Simulation summary

When CsMo35Sb14P28 [P-6] is calculated with r²SCAN+rVV10, the formation energy is -0.49 eV per atom. When Ti2MoFe [Fm-3m] is calculated with r²SCAN (remark: the magnetic order is undecided), the site magnetic moment (max.) is 2.11 Bohr magnetons, the saturation magnetization is 0.25 T, the magnitude of the spin polarisation of the Fermi-level density of states is 48 % and the lowest energy among non-FM spin configurations, referenced to FM is 1 meV per magnetic atom.